First-principles data

Formula & Space group & System & Theory & Remark & Result \\
\hline
amorphous InGaZnO$_{4}$ surface model (OH coverage = 6.9 nm⁻²) & - & band of the O-H stretch of hydrogen-bonded OH bonded to two Zn (one mode per cell) at the reacting site before the step O-H* + O-SiH2(NHtBu)* → (O)2SiH2* + tBuNH2 (earlier: SiH2(NHtBu)2 binds at O-H and loses NHtBu as tBuNH2), cell area 1.2 nm² & rev-vdW-DF2 & such values missed their lab check in r2SCAN+rVV10; one small patch, and a learned potential made the glass & harmonic wavenumber 3473 cm^-1 \\
W2N & I41/amd & free-standing 0.93 nm diameter [100] nanowire, 24 atoms per repeat, as W16N8, 300 K, current along the wire & RPBE on rescaled r²SCAN geometries & not checked against measurements & ballistic conductance 4.34 G₀; Sharvin conductance per unit cross section G$_{Sh}$/A 0.490 ×10¹⁵ S/m²; (G$_{bal}$/A)/(G$_{bal}$/A)_bulk 0.555; (σ/τ)/(σ/τ)_bulk at equal constant τ 0.416 \\
zinc and zirconium co-doped Al$_{0.75}$Sc$_{0.25}$N, rocksalt phase, at 4.17% and 4.17% of the cation sites, respectively & - & σ = 0, single SQS configuration, Al$_{32}$Sc$_{12}$Zr$_{2}$Zn$_{2}$N$_{48}$ & r²SCAN+rVV10 & - & effective coordination number of aluminum 5.9; d$_{mean}$(Al), bond length 2.066 Å; effective coordination number of scandium 5.9; d$_{mean}$(Sc), bond length 2.163 Å; effective coordination number of zinc 5.8; d$_{mean}$(Zn), bond length 2.189 Å \\
β-Ga2O3 & C2/m & Ca on Ga's site next to F on O's site, in its lowest form at each charge & HSE06 & not checked against measurements & (0/+1) charge transition level above the VBM 0.46 eV; pressure coefficient of the energy separation from the VBM up to the (+1/0) level -6 meV/GPa; d[E$_{C}$ − ε(+1/0)]/dP 53 meV/GPa \\
YAl & Cmcm & randomly placed Al atoms on Y sites, 6.2 per 100 lattice sites, or 12% of the Y sites & PBEsol & even the perfect host changes shape in PBEsol, so it may not keep this structure; the lattice partly rebuilt itself on relaxing; a cell changed shape, which a film might not allow & root-mean-square displacement of atoms from their ideal lattice positions 0.35 Å; ε$_{max}$, largest principal strain against the volume-matched perfect crystal, in any cell, ±2 pp 13.4 % \\
acidic Si–O hydrolysis (cluster: Si(CH$_{3}$)(OH)$_{2}$-OSiH$_{3}$, model for: low-k SiCOH, etchant: aq. H$_{3}$O⁺) & - & 2 extra explicit H2O, [etchant] = 1 M, associative pathway & r²SCAN-D4/SMD//B3LYP-D4 & this method missed its lab check; probably too high, as the hydronium must stay beside the bond & activation free energy at 25 °C (largest rise from the reactants or any earlier minimum) 87.4 kJ mol⁻¹; log10 k (Eyring, per bond, k in s⁻¹, 25 °C, 1 M etchant) -2.5 \\
amorphous ternary oxide containing indium and gallium in a mole ratio of 2 to 1 & - & O atom (bonded to 4 In at 2.07 to 2.28 Å), non-defective cell, melt-quench realization 8 & r²SCAN & such values missed their lab check; a learned potential made the glass & ¹⁷O C_Q 1.52 MHz; asymmetry parameter η of the electric field gradient tensor 0.75 \\
amorphous 3:2:1 indium-gallium-zinc oxide & - & In atom (bonded to 6 O; 3.07 Å from the defect) at an O vacancy holding one H (charge -1; as H on metal; the missing O was bonded to 2 In and 1 Ga; nearest metals Ga at 1.7 Å, In at 1.8 Å, In at 2.2 Å, Ga at 3.1 Å and Ga at 3.4 Å) & HSE06 on r²SCAN geometries & such values missed their lab check, which had only other elements; a learned potential made the glass; it may ionize in a larger cell; metals trap two of the electrons, and in HSE06 such forms are almost never as stable as charge +1 & ¹¹⁵In nuclear quadrupole coupling constant (C_Q) -171 MHz \\
clean (111)-oriented Cu$_{2}$O surface & - & N atom (in C6H16NSi; bonded to 2 C and Si, and to Cu of the surface) of reacted SiH3(NiPr2) (split into C6H16NSi (on Cu and O) and H (on Cu)), adsorbate coverage of 0.81 per nm² & HSE06 ΔSCF on r²SCAN+rVV10 geometries & its lab check passed, but had no case like this; another termination may be more stable; the surface is metastable, as it has a lower form; includes a rearrangement of the slab; other products may be lower & N 1s binding energy (referenced to the vacuum level of the adsorbate-free surface, calibrated to one measured line) 404.69 eV \\
borophosphosilicate glass with three B and two P to 14 Si (modelled as Si28B6P4O75) & - & reaction P=O + H2 → P(H)-OH of one molecule with one P=O bond, at one 1.46 Å bond picked for a low transition state, with the attacked P bonded to O at 1.46, O at 1.55, O at 1.57 and O at 1.57 Å, and the double bond's O to 1 P & r²SCAN on r²SCAN+rVV10 geometries & the same calculation in r2SCAN+rVV10 missed its lab check on reaction energies; the glass is a bond-switching model & net reaction energy E$_{rxn}$ (reference: molecule in vacuum and empty glass matrix, negative values favorable) 1.14 eV \\
polar o-Hf$_{0.5}$Zr$_{0.5}$O$_{2}$ with 6.25% of the cations replaced by Ba and 3.12% of the O sites left vacant as compensation & - & epitaxially strained to the (111) plane of the polar phase at +2% biaxial strain, in its own lowest-energy orientation, single Hf$_{15}$Zr$_{15}$Ba$_{2}$O$_{62}$ SQS & HSE06 on r²SCAN+rVV10 geometries & not checked against measurements; the best-oriented polar phase is strongly distorted & computed band gap (counting any defect levels) 5.27 eV \\
amorphous 4:2:3 indium-gallium-zinc oxide & - & O atom (bonded to 3 In and 1 Ga; 3.77 Å from the defect) at an O vacancy holding one H (charge -1; as H on metal; the missing O was bonded to 3 In and 1 Zn; nearest metals In at 2.0 Å, In at 2.0 Å, Zn at 2.3 Å, In at 2.7 Å and Zn at 3.2 Å) & r²SCAN & such values missed their lab check; a learned potential made the glass; it may ionize in a larger cell; metals trap two of the electrons, and in HSE06 such forms are almost never as stable as charge +1 & ¹⁷O C_Q 3.01 MHz; asymmetry parameter η of the electric field gradient tensor 0.63 \\
reaction Ru(hfac)2(CO)2* → Ru(hfac)(CO)2* + hfac* on Ru(0001) precovered with 0.6 hfac per nm² & - & 1.59 nm² cell, hfac: hexafluoroacetylacetonate & harmonic transition-state theory on rev-vdW-DF2 & this method missed its lab check on clean surfaces' barriers; an adsorbed state may be short-lived; DFT didn't follow the whole path; may be too fast, as any rise to the separated fragments isn't counted & base-10 logarithm of the forward reaction rate constant in s⁻¹ at 200 °C 3.4; base-10 logarithm of the forward reaction rate constant in s⁻¹ at 300 °C 5.3; base-10 logarithm of the forward reaction rate constant in s⁻¹ at 400 °C 6.6 \\
ordered Hf$_{0.5}$Zr$_{0.5}$O$_{2}$ & Pc, no. 7 & La$_{Hf}$-H$_{i}$ complex, polar orthorhombic phase, Hf and Zr in alternate (001) planes, charge -1, spin 1/2, about C1 symmetry, nucleus: La with 8 O at 2.23 to 2.96 Å and 1 H at 2.46 Å, part of the defect, 3.43 Å from the atom with the most spin & HSE06 & this charge is never the stable one & net unpaired spin inside the atomic Voronoi polyhedron 0.039 electrons; integrated p spin density inside the atomic PAW sphere 0.002 electrons; d-projected spin magnetization within the atom's PAW sphere 0.024 electrons; f component of the site's PAW-sphere spin magnetisation 0.009 electrons \\
Ni(CH$_{3}$N(CH$_{2}$)CH$_{2}$CH$_{2}$N(CH$_{3}$)CH$_{3}$) adspecies on the Al-terminated (100) surface of NiAl & - & - & rev-vdW-DF2 & - & nearest-neighbour Ni_ads–Al_surf distance 2.33 Å; shortest Ni-Ni bond length at the adsorbate/surface interface 2.69 Å; nearest-neighbour C_ads–Al_surf distance 2.05 Å; nearest-neighbour N_ads–Al_surf distance 2.15 Å; longest carbon-nitrogen bond length in the adsorbate 1.53 Å; adsorbate C–C bond length 1.53 Å \\
fourth transition state in the aqueous cleavage of the Si-N bond of Si(NH2)2(OH)-N(SiH3)2 (a cluster model of silicon nitride) by HF with H3PO4 & - & 3 further explicit waters, etchant at 1 mol/L, its parts already together, associative path; at this point: Si-O breaks & ωB97M-V/SMD//B3LYP-D4 & - & WBI of the Si–N bond to the leaving group 0.72; IAO charge on the central Si atom 1.84 e; q$_{IAO}$(leaving N) -1.34 e \\
N$_{2}$OSi$_{2}$ & Cmc2$_{1}$, no. 36 & Sc$_{Si}$, spin-polarized, total moment 1 μB at charge state 0 and 0 μB at charge state -1 & HSE06 & such values missed their lab check & effective phonon frequency ħΩ for charge state 0 in the 0/-1 configuration coordinate diagram 36 meV; Franck–Condon relaxation energy in charge state -1 after a vertical transition from charge state 0 1.14 eV; S (q = -1, from the q = 0 geometry) 21; effective phonon frequency ħΩ for charge state -1 in the 0/-1 configuration coordinate diagram 46 meV; full width at half maximum of the emission band at 0 K for electron capture at charge 0 0.63 eV \\
hydroxylated (111)-oriented slab of bixbyite Y$_{2}$O$_{3}$ with 3.1 bridged OH groups per nm² & - & S atom (in C2H5S; bonded to C, and to 2 Y of the surface) of reacted EtSH (split into C2H5S (on Y) and H (on O)), adsorbate coverage of 0.52 per nm² & r²SCAN ΔSCF on r²SCAN+rVV10 geometries & not checked against measurements; other products may be lower & S 2p3/2 BE shift from S bonded to H and C in ethyl mercaptan vapor -3.87 eV; initial-state part of the S 2p3/2 shift (relative to S bonded to H and C in gaseous EtSH) -1.85 eV; final-state (screening) part of the S 2p3/2 shift (relative to S bonded to H and C in gaseous EtSH) -2.02 eV \\
am-HfO$_{2}$ with a surface OH concentration of 6.7 per nm² & - & N atom (bonded to 2 C and Mo; accepting an H bond from O) of intact adsorbed Mo(NMe2)4, adsorbate coverage of 0.84 per nm² & r²SCAN ΔSCF on r²SCAN+rVV10 geometries & not checked against measurements; one small patch, and a learned potential made the glass; a lower magnetic state wasn't used; at best metastable, as a reacted form is lower & N 1s core-level shift (CLS) vs. N bonded to 2 C and Mo in gas-phase Mo(NMe2)4 -0.87 eV; initial-state part of the N 1s shift (relative to N bonded to 2 C and Mo in gaseous Mo(NMe2)4) -0.09 eV; final-state (screening) part of the N 1s shift (relative to N bonded to 2 C and Mo in gaseous Mo(NMe2)4) -0.78 eV \\
gaseous Si(OEt)2 & - & name: diethoxosilicon & G0W0@ωB97X-D3(BJ)//ωB97X-D3(BJ) & not checked against measurements & ionisation energy of occupied level 14, counted from the highest, degenerate levels grouped 20.7 eV; ionisation energy of occupied level 15, counted from the highest, degenerate levels grouped 24.3 eV; ionisation energy of occupied level 16, counted from the highest, degenerate levels grouped 30.7 eV; ionisation energy of occupied level 17, counted from the highest, degenerate levels grouped 31.4 eV \\
hydroxylated rutile SnO2(110), with 4.7 terminal OH and 4.7 bridging OH per nm² & - & ordered monolayer of the aminosilane C8H21NSi (O-H* + R-SiMe2(NMe2) → O-SiMe2R* + HNMe2, R = butyl) & BEEF-vdW on rev-vdW-DF2 geometries & this kind of calculation missed its lab check; sensitive to the slab's thickness & coverage Γ with the lowest energy per adsorbed molecule (2.33 or 3.11) 2.33 molecules/nm² \\
interstitial C near the interface of Al2O3 on 4H-SiC(0001) & - & 1.0 Å into the amorphous Al2O3 from interface 1, the Si face, (0001), of 4H-SiC against Al2O3, bonded to 1 O + 1 Si at charge +2, bonded to 1 Al + 1 H + 1 O + 1 Si at charge -2, Fermi level at the VBM of 4H-SiC, against graphite & r²SCAN & one site in one model; includes a wider rearrangement of the stack; the defect moves or rebonds away from this site; not converged with the cell's size; not checked against measurements & E^f (q = -2) 8.19 eV \\
amorphous SiO$_{2}$ surface with an F coverage of 4.1 nm⁻² & - & ligand transfer F* + In(CH3)3 → CH3* + InF(CH3)2, which hands CH3 to a top Si atom (originally bonded to 3 O and 1 F), 1.45 nm² surface cell & r²SCAN+rVV10 & this method missed its lab check on barriers; one patch of a glass that a learned potential made; the surface is metastable, as it has a lower form & intrinsic activation energy (relative to the adsorbed reactant) 1.29 eV; energy of the TS referenced to the separated reactants 0.58 eV; activation energy of the reverse reaction, measured from the adsorbed products 1.27 eV; highest overall barrier between any state and a later state, with the desorption step counted 1.29 eV \\
the reaction Al(CH3)3Br* → Al(CH3)3* + Br* on Al-terminated Al3Ta(110) precovered with 8.6 C per nm² & - & 1.4 nm² cell & r²SCAN+rVV10//rev-vdW-DF2 & the same calculation in rev-vdW-DF2 missed its lab check on clean surfaces' barriers; the surface itself rearranges; the layer rearranges into a lower form than its reference; the layer has a lower arrangement that the search missed; counts from the reactant's rearranged layer; may include a further rebuilding of the surface & activation barrier relative to the adsorbed reactant 0.77 eV \\